DFT results

r2SCAN+U shifted to the HSE06 gap predicts that Ce3BiO4Cl4 (space group Pmm2) has a direct absorption onset at α = 1 μm⁻¹ of 3.70 eV, a calculated excess of the optical onset over the energy gap of 0.46 eV, a direct absorption onset at α = 10 μm⁻¹ of 6.25 eV, an absorption coefficient at 589 nm from direct transitions of 0.00 per μm and a η_max of an ideal 0.5 μm thick solar cell (direct transitions only) of 0.6 %. r2SCAN+rVV10 shifted to the HSE06 gap gives C16H14N4O5 (space group P-1) a direct absorption onset at α = 1 μm⁻¹ of 3.50 eV, a calculated excess of the optical onset over the energy gap of 0.10 eV, a direct absorption onset at α = 10 μm⁻¹ of 3.75 eV, an absorption coefficient at 589 nm from direct transitions of 0.00 per μm and a η_max of an ideal 0.5 μm thick solar cell (direct transitions only) of 1.3 %. r2SCAN shifted to the HSE06 gap+SOC gives Rb2LiIrH6 (space group P-3m1) a direct absorption onset at α = 1 μm⁻¹ of 4.67 eV, a calculated excess of the optical onset over the energy gap of 0.22 eV, a direct absorption onset at α = 10 μm⁻¹ of 5.83 eV, an absorption coefficient at 589 nm from direct transitions of 0.00 per μm and a η_max of an ideal 0.5 μm thick solar cell (direct transitions only) of 0.0 %. r2SCAN shifted to the HSE06 gap gives Rb2CaH4 (space group I4/mmm) a direct absorption onset at α = 1 μm⁻¹ of 4.43 eV, a calculated excess of the optical onset over the energy gap of 0.00 eV, a direct absorption onset at α = 10 μm⁻¹ of 4.46 eV, an absorption coefficient at 589 nm from direct transitions of 0.00 per μm and a η_max of an ideal 0.5 μm thick solar cell (direct transitions only) of 0.0 %. r2SCAN shifted to the HSE06 gap predicts that K2NaAlO3 (space group Cmme) has a direct absorption onset at α = 1 μm⁻¹ of 5.16 eV, a calculated excess of the optical onset over the energy gap of 0.39 eV, a direct absorption onset at α = 10 μm⁻¹ of 6.08 eV, an absorption coefficient at 589 nm from direct transitions of 0.00 per μm and a η_max of an ideal 0.5 μm thick solar cell (direct transitions only) of 0.0 %. r2SCAN shifted to the HSE06 gap gives NH4ScAs2O7 (space group P21/c) a direct absorption onset at α = 1 μm⁻¹ of 6.45 eV, a calculated excess of the optical onset over the energy gap of 0.56 eV, a direct absorption onset at α = 10 μm⁻¹ of 6.82 eV, an absorption coefficient at 589 nm from direct transitions of 0.00 per μm and a η_max of an ideal 0.5 μm thick solar cell (direct transitions only) of 0.0 %. r2SCAN+rVV10 shifted to the HSE06 gap gives TlAg2InBr6 (space group R3) a direct absorption onset at α = 1 μm⁻¹ of 2.99 eV, a calculated excess of the optical onset over the energy gap of 0.32 eV, a direct absorption onset at α = 10 μm⁻¹ of 3.58 eV, an absorption coefficient at 589 nm from direct transitions of 0.00 per μm and a η_max of an ideal 0.5 μm thick solar cell (direct transitions only) of 4.3 %. r2SCAN shifted to the HSE06 gap predicts that K2SbO2(PO4) (space group Pnma) has a direct absorption onset at α = 1 μm⁻¹ of 5.02 eV, a calculated excess of the optical onset over the energy gap of 0.40 eV, a direct absorption onset at α = 10 μm⁻¹ of 6.33 eV, an absorption coefficient at 589 nm from direct transitions of 0.00 per μm and a η_max of an ideal 0.5 μm thick solar cell (direct transitions only) of 0.0 %. r2SCAN+rVV10 shifted to the HSE06 gap predicts that AcHICl (space group R3m) has a direct absorption onset at α = 1 μm⁻¹ of 4.94 eV, a calculated excess of the optical onset over the energy gap of 0.08 eV, a direct absorption onset at α = 10 μm⁻¹ of 5.22 eV, an absorption coefficient at 589 nm from direct transitions of 0.00 per μm and a η_max of an ideal 0.5 μm thick solar cell (direct transitions only) of 0.0 %. r2SCAN shifted to the HSE06 gap gives YAgF4 (space group P4/mmm) a direct absorption onset at α = 1 μm⁻¹ of 6.00 eV, a calculated excess of the optical onset over the energy gap of 1.23 eV, a direct absorption onset at α = 10 μm⁻¹ of 7.84 eV, an absorption coefficient at 589 nm from direct transitions of 0.00 per μm and a η_max of an ideal 0.5 μm thick solar cell (direct transitions only) of 0.0 %. r2SCAN+U+rVV10 shifted to the HSE06 gap gives NiBr2 (nickel bromide) (space group R-3m) a direct absorption onset at α = 1 μm⁻¹ of 3.75 eV, a calculated excess of the optical onset over the energy gap of 0.33 eV, a direct absorption onset at α = 10 μm⁻¹ of 3.99 eV, an absorption coefficient at 589 nm from direct transitions of 0.00 per μm and a η_max of an ideal 0.5 μm thick solar cell (direct transitions only) of 0.6 %. r2SCAN+rVV10 shifted to the HSE06 gap gives GaRhF6 (space group C2/m) a direct absorption onset at α = 1 μm⁻¹ of 4.37 eV, a calculated excess of the optical onset over the energy gap of 0.25 eV, a direct absorption onset at α = 10 μm⁻¹ of 4.79 eV, an absorption coefficient at 589 nm from direct transitions of 0.00 per μm and a η_max of an ideal 0.5 μm thick solar cell (direct transitions only) of 0.0 %. r2SCAN shifted to the HSE06 gap predicts that CaZn3F8 (space group Cm) has a direct absorption onset at α = 1 μm⁻¹ of 7.59 eV, a calculated excess of the optical onset over the energy gap of 1.19 eV, a direct absorption onset at α = 10 μm⁻¹ of 8.17 eV, an absorption coefficient at 589 nm from direct transitions of 0.00 per μm and a η_max of an ideal 0.5 μm thick solar cell (direct transitions only) of 0.0 %. r2SCAN shifted to the HSE06 gap gives CaGe(BO3)2 (space group R-3) a direct absorption onset at α = 1 μm⁻¹ of 6.95 eV, a calculated excess of the optical onset over the energy gap of 0.25 eV, a direct absorption onset at α = 10 μm⁻¹ of 7.62 eV, an absorption coefficient at 589 nm from direct transitions of 0.00 per μm and a η_max of an ideal 0.5 μm thick solar cell (direct transitions only) of 0.0 %. r2SCAN shifted to the HSE06 gap predicts that Rb3Sc2CrS6 (space group C2/m) has a direct absorption onset at α = 1 μm⁻¹ of 2.82 eV, a calculated excess of the optical onset over the energy gap of 0.17 eV, a direct absorption onset at α = 10 μm⁻¹ of 2.92 eV, an absorption coefficient at 589 nm from direct transitions of 0.00 per μm and a η_max of an ideal 0.5 μm thick solar cell (direct transitions only) of 6.3 %. r2SCAN+rVV10 shifted to the HSE06 gap predicts that C13H10ClNO3S (space group P-1) has a direct absorption onset at α = 1 μm⁻¹ of 4.60 eV, a calculated excess of the optical onset over the energy gap of 0.04 eV, a direct absorption onset at α = 10 μm⁻¹ of 4.67 eV, an absorption coefficient at 589 nm from direct transitions of 0.00 per μm and a η_max of an ideal 0.5 μm thick solar cell (direct transitions only) of 0.0 %. r2SCAN shifted to the HSE06 gap predicts that Sr2Mg3H10 (space group C2/m) has a direct absorption onset at α = 1 μm⁻¹ of 4.37 eV, a calculated excess of the optical onset over the energy gap of 0.50 eV, a direct absorption onset at α = 10 μm⁻¹ of 4.92 eV, an absorption coefficient at 589 nm from direct transitions of 0.00 per μm and a η_max of an ideal 0.5 μm thick solar cell (direct transitions only) of 0.0 %. r2SCAN+rVV10 shifted to the HSE06 gap predicts that C6H14ClNO6 (space group P21) has a direct absorption onset at α = 1 μm⁻¹ of 7.30 eV, a calculated excess of the optical onset over the energy gap of 0.08 eV, a direct absorption onset at α = 10 μm⁻¹ of 8.21 eV, an absorption coefficient at 589 nm from direct transitions of 0.00 per μm and a η_max of an ideal 0.5 μm thick solar cell (direct transitions only) of 0.0 %. r2SCAN shifted to the HSE06 gap predicts that KAg(NO3)2 (potassium silver nitrate) (space group C2/c) has a direct absorption onset at α = 1 μm⁻¹ of 4.14 eV, a calculated excess of the optical onset over the energy gap of 0.20 eV, a direct absorption onset at α = 10 μm⁻¹ of 4.70 eV, an absorption coefficient at 589 nm from direct transitions of 0.00 per μm and a η_max of an ideal 0.5 μm thick solar cell (direct transitions only) of 0.0 %. r2SCAN shifted to the HSE06 gap+SOC predicts that YbCO3 (space group Pmmn) has a direct absorption onset at α = 1 μm⁻¹ of 2.92 eV, a calculated excess of the optical onset over the energy gap of 0.03 eV, a direct absorption onset at α = 10 μm⁻¹ of 3.02 eV, an absorption coefficient at 589 nm from direct transitions of 0.00 per μm and a η_max of an ideal 0.5 μm thick solar cell (direct transitions only) of 5.5 %. r2SCAN+U shifted to the HSE06 gap gives BaFe2(PO4)2 (space group P1) a direct absorption onset at α = 1 μm⁻¹ of 3.73 eV, a calculated excess of the optical onset over the energy gap of 0.08 eV, a direct absorption onset at α = 10 μm⁻¹ of 4.40 eV, an absorption coefficient at 589 nm from direct transitions of 0.00 per μm and a η_max of an ideal 0.5 μm thick solar cell (direct transitions only) of 0.5 %. r2SCAN shifted to the HSE06 gap predicts that Li2MgZrO4 (space group I-4m2) has a direct absorption onset at α = 1 μm⁻¹ of 6.03 eV, a calculated excess of the optical onset over the energy gap of 1.32 eV, a direct absorption onset at α = 10 μm⁻¹ of 6.51 eV, an absorption coefficient at 589 nm from direct transitions of 0.00 per μm and a η_max of an ideal 0.5 μm thick solar cell (direct transitions only) of 0.0 %. r2SCAN+rVV10 shifted to the HSE06 gap gives Cs2PaI2Br4 (space group C2/m) a direct absorption onset at α = 1 μm⁻¹ of 4.38 eV, a calculated excess of the optical onset over the energy gap of 1.13 eV, a direct absorption onset at α = 10 μm⁻¹ of 5.45 eV, an absorption coefficient at 589 nm from direct transitions of 0.00 per μm and a η_max of an ideal 0.5 μm thick solar cell (direct transitions only) of 0.1 %. r2SCAN+rVV10 shifted to the HSE06 gap gives ordered Mg0.5Zn0.5Te (space group I-42d) a direct absorption onset at α = 1 μm⁻¹ of 2.83 eV, a calculated excess of the optical onset over the energy gap of 0.04 eV, a direct absorption onset at α = 10 μm⁻¹ of 3.64 eV, an absorption coefficient at 589 nm from direct transitions of 0.00 per μm and a η_max of an ideal 0.5 μm thick solar cell (direct transitions only) of 6.4 %.